| formula | space group | case | theory | remark | surface energy σ [J/m²] |
|---|---|---|---|---|---|
| Cu₇BeGe(100) | Cm, no. 8 | - | DFT (r2SCAN) | - | 1.4 |
| Li₇VAs₄(100) | C2/c, no. 15 | - | r2SCAN+rVV10 | - | 0.6 |
| AcCuSb₂(105) | I4/mmm, no. 139 | - | r2SCAN+rVV10 | - | 0.9 |
| PtTlPb | F-43m | (111) surface | r2SCAN+rVV10 | - | 0.7 |
| NaPaO₃(112̄6) | R3c, no. 161 | - | r2SCAN+rVV10 | - | 1.4 |
| Ti₉Be₄C₉(101̄4) | R3̄m, no. 166 | - | DFT (r2SCAN) | - | 2.9 |
| Zn2ScGaO5 | P63/mmc | (11-20) surface | DFT (r2SCAN) | - | 1.3 |
| MgPdSn(100) | F4̄3m, no. 216 | - | DFT (r2SCAN) | - | 1.1 |
| HfZr₂N₄(211) | I4̄2d, no. 122 | - | DFT (r2SCAN) | may be polar | 2.1 |
| ZnSiN₂(100) | P4₁2₁2, no. 92 | - | DFT (r2SCAN) | - | 1.6 |
| YHf3N5 | Cmcm | (132) surface | DFT (PBEsol) | - | 1.8 |
| AlWO4 | P21/c | (102) surface | r2SCAN+U | - | 1.5 |
| Nd(NH₂SO₃)₃·2H₂O(111̄) | P1̄, no. 2 | - | r2SCAN+D4 | - | 0.3 |
| PdTi7Ge16O48 | P2 | (100) surface | DFT (r2SCAN) | - | 0.7 |
| K₂MoO₄(111̄) | C2/m, no. 12 | - | r2SCAN+rVV10 | - | 0.4 |
| Sr2Mg2CuAs3 | P63/mmc | (10-11) surface | r2SCAN+rVV10 | may be polar | 0.9 |
| Ta2NiRu | Cmcm | (110) surface | DFT (r2SCAN) | - | 2.5 |
| SiS2 | I-42d | (110) surface | DFT (r2SCAN) | - | 0.0 |
| PdP4F12 | I-43m | (321) surface | r2SCAN+rVV10 | - | 0.1 |
| HgCdO₂(112̄0) | R3̄m, no. 166 | - | DFT (r2SCAN) | - | 0.6 |
| MoHg₇As₇P₆(0001) | R3, no. 146 | - | r2SCAN+rVV10 | - | 0.2 |
| Na₂CaP₂O₇(011̄) | P1̄, no. 2 | - | DFT (r2SCAN) | - | 0.7 |
| Ti₆IrSnO(102) | Pmn2₁, no. 31 | - | DFT (PBEsol) | - | 2.1 |
| TiCo₆Al(100) | Fm3̄m, no. 225 | - | DFT (r2SCAN) | - | 2.3 |